First-principles data

r2SCAN+rVV10 shifted to the HSE06 gap gives Tl3AtBr2 (Immm, #71) a calculated onset above band gap of 0.14 eV, an onset of direct absorption at 10 per μm of 3.28 eV, a direct absorption at 589 nm of 0.00 per μm and an efficiency of an ideal solar cell 0.5 μm thick by direct absorption of 13.6 %.
r2SCAN+rVV10 shifted to the HSE06 gap gives NaLaPo2 (R-3m, #166) a calculated onset above band gap of 0.89 eV, an onset of direct absorption at 10 per μm of 2.63 eV, a direct absorption at 589 nm of 0.00 per μm and an efficiency of an ideal solar cell 0.5 μm thick by direct absorption of 6.3 %.
r2SCAN shifted to the HSE06 gap predicts that Li2NbO3 (C2/m, #12) has a calculated onset above band gap of 0.48 eV, an onset of direct absorption at 10 per μm of 2.15 eV, a direct absorption at 589 nm of 0.00 per μm and an efficiency of an ideal solar cell 0.5 μm thick by direct absorption of 14.0 %.
r2SCAN+rVV10 shifted to the HSE06 gap predicts that Rb2MgThTe4 (P2/m, #10) has a calculated onset above band gap of 0.56 eV, an onset of direct absorption at 10 per μm of 2.79 eV, a direct absorption at 589 nm of 0.42 per μm and an efficiency of an ideal solar cell 0.5 μm thick by direct absorption of 13.7 %.
r2SCAN+rVV10 shifted to the HSE06 gap gives NaRuH2Cl8 (C2/m, #12) a calculated onset above band gap of 0.03 eV, an onset of direct absorption at 10 per μm of 2.06 eV, a direct absorption at 589 nm of 12 per μm and an efficiency of an ideal solar cell 0.5 μm thick by direct absorption of 25.6 %.
r2SCAN shifted to the HSE06 gap gives NaPb2NpO6 (P2_1/c, #14) a calculated onset above band gap of 0.07 eV, an onset of direct absorption at 10 per μm of 3.59 eV, a direct absorption at 589 nm of 0.00 per μm and an efficiency of an ideal solar cell 0.5 μm thick by direct absorption of 11.8 %.
r2SCAN+rVV10 shifted to the HSE06 gap predicts that CaCe2Se4 (I-42d, #122) has a calculated onset above band gap of 0.02 eV, an onset of direct absorption at 10 per μm of 3.82 eV, a direct absorption at 589 nm of 0.00 per μm and an efficiency of an ideal solar cell 0.5 μm thick by direct absorption of 7.7 %.
r2SCAN shifted to the HSE06 gap gives BeCdSi2P4 (I-4, #82) a calculated onset above band gap of 0.53 eV, an onset of direct absorption at 10 per μm of 3.01 eV, a direct absorption at 589 nm of 0.036 per μm and an efficiency of an ideal solar cell 0.5 μm thick by direct absorption of 11.0 %.
r2SCAN shifted to the HSE06 gap+SOC gives Tl3PbI5 (P2_12_12_1, #19) a calculated onset above band gap of 0.00 eV, an onset of direct absorption at 10 per μm of 2.68 eV, a direct absorption at 589 nm of 0.00 per μm and an efficiency of an ideal solar cell 0.5 μm thick by direct absorption of 12.0 %.
r2SCAN+rVV10 shifted to the HSE06 gap predicts that KCrSnSe4 (Pm, #6) has a calculated onset above band gap of 0.50 eV, an onset of direct absorption at 10 per μm of 2.37 eV, a direct absorption at 589 nm of 4.9 per μm and an efficiency of an ideal solar cell 0.5 μm thick by direct absorption of 18.6 %.
r2SCAN+rVV10 shifted to the HSE06 gap predicts that CuAsTe2 (Pnma, #62) has a calculated onset above band gap of 0.14 eV, an onset of direct absorption at 10 per μm of 1.06 eV, a direct absorption at 589 nm of 53 per μm and an efficiency of an ideal solar cell 0.5 μm thick by direct absorption of 20.1 %.
r2SCAN shifted to the HSE06 gap predicts that potassium ruthenate(VI) (K2RuO4) (Pnma, #62) has a calculated onset above band gap of 0.03 eV, an onset of direct absorption at 10 per μm of 2.82 eV, a direct absorption at 589 nm of 0.00 per μm and an efficiency of an ideal solar cell 0.5 μm thick by direct absorption of 6.4 %.